{"formula": "gas-phase reaction NbMeCl4 → NbCl4 + Me", "xc": "a collision-limit estimate on r2SCAN-D4//PBE0-D3(BJ)", "remark": "not checked against measurements", "upper bound on log10(k∞/s⁻¹) at 200 °C": 0.5, "upper bound on log10(k∞/s⁻¹) at 300 °C": 3.5, "upper bound on log10(k∞/s⁻¹) at 400 °C": 5.7}
{"formula": "gas-phase reaction B(hmds)3 → B(hmds)2 + hmds", "case": "hmds: bis(trimethylsilyl)amido", "xc": "a collision-limit estimate on r2SCAN-D4//PBE0-D3(BJ)", "remark": "not checked against measurements", "upper bound on log10(k∞/s⁻¹) at 200 °C": -18.0, "upper bound on log10(k∞/s⁻¹) at 300 °C": -10.5, "upper bound on log10(k∞/s⁻¹) at 400 °C": -5.2}
{"formula": "gas-phase reaction TaF5(SMe2) → TaF5 + Me2S", "xc": "a collision-limit estimate on ωB97M(2)//PBE0-D3(BJ)", "remark": "not checked against measurements", "upper bound on log10(k∞/s⁻¹) at 200 °C": 6.8, "upper bound on log10(k∞/s⁻¹) at 300 °C": 8.7, "upper bound on log10(k∞/s⁻¹) at 400 °C": 10.1}
{"formula": "the gas-phase reaction GaPhCl2 → GaCl2 + Ph", "xc": "a collision-limit estimate on ωB97M-V//PBE0-D3(BJ)", "remark": "not checked against measurements", "upper bound on log10(k∞/s⁻¹) at 200 °C": -20.0, "upper bound on log10(k∞/s⁻¹) at 300 °C": -13.1, "upper bound on log10(k∞/s⁻¹) at 400 °C": -8.2}
{"formula": "gas-phase reaction SiH3(NMe2) → SiH2(NMe2) + H", "xc": "a collision-limit estimate on ωB97M-V//PBE0-D3(BJ)", "remark": "not checked against measurements", "upper bound on log10(k∞/s⁻¹) at 200 °C": -24.6, "upper bound on log10(k∞/s⁻¹) at 300 °C": -17.4, "upper bound on log10(k∞/s⁻¹) at 400 °C": -12.3}
{"formula": "gas-phase reaction Zn(acac)2(NHMe2) → Zn(acac)2 + HNMe2", "case": "acac: acetylacetonato", "xc": "a collision-limit estimate on PBE0-D3(BJ)", "remark": "not checked against measurements; at the collision or kT/h limit", "upper bound on log10(k∞/s⁻¹) at 300 °C": 13.1, "upper bound on log10(k∞/s⁻¹) at 400 °C": 13.1}
{"formula": "the gas-phase reaction SiHEt3 → SiHEt2 + Et", "xc": "a collision-limit estimate on PBE0-D3(BJ)", "remark": "not checked against measurements", "upper bound on log10(k∞/s⁻¹) at 200 °C": -17.7, "upper bound on log10(k∞/s⁻¹) at 300 °C": -11.0, "upper bound on log10(k∞/s⁻¹) at 400 °C": -6.3}
{"formula": "gas-phase reaction LaCl3(NCMe) → LaCl3 + MeCN", "case": "NCMe: acetonitrile", "xc": "a collision-limit estimate on r2SCAN-D4//PBE0-D3(BJ)", "remark": "not checked against measurements", "upper bound on log10(k∞/s⁻¹) at 200 °C": 5.4, "upper bound on log10(k∞/s⁻¹) at 300 °C": 7.4, "upper bound on log10(k∞/s⁻¹) at 400 °C": 8.8}
{"formula": "gas-phase reaction GaBr3(OH2) → GaBr3 + H2O", "xc": "a collision-limit estimate on PBE0-D3(BJ)", "remark": "not checked against measurements", "upper bound on log10(k∞/s⁻¹) at 200 °C": 8.9, "upper bound on log10(k∞/s⁻¹) at 300 °C": 10.2, "upper bound on log10(k∞/s⁻¹) at 400 °C": 11.1}
{"formula": "gas-phase reaction GeCl2(SMe2) → GeCl2 + Me2S", "xc": "a collision-limit estimate on ωB97M(2)//PBE0-D3(BJ)", "remark": "not checked against measurements", "upper bound on log10(k∞/s⁻¹) at 200 °C": 9.5, "upper bound on log10(k∞/s⁻¹) at 300 °C": 10.9, "upper bound on log10(k∞/s⁻¹) at 400 °C": 11.9}
{"formula": "gas-phase reaction GaCpCl2 → GaCpCl + Cl", "xc": "a collision-limit estimate on r2SCAN-D4//PBE0-D3(BJ)", "remark": "not checked against measurements", "upper bound on log10(k∞/s⁻¹) at 200 °C": -27.3, "upper bound on log10(k∞/s⁻¹) at 300 °C": -19.5, "upper bound on log10(k∞/s⁻¹) at 400 °C": -14.1}
{"formula": "gas-phase reaction SnMe3(OCH2CF3) → SnMe3 + OCH2CF3", "xc": "a collision-limit estimate on ωB97M(2)//PBE0-D3(BJ)", "remark": "not checked against measurements", "upper bound on log10(k∞/s⁻¹) at 200 °C": -21.6, "upper bound on log10(k∞/s⁻¹) at 300 °C": -14.4, "upper bound on log10(k∞/s⁻¹) at 400 °C": -9.3}